PET-OMat-S (machine-learned potential) gives the Sc-Au-Al compound Sc2AuAl (P4/mmm) a bulk modulus K of 84 GPa.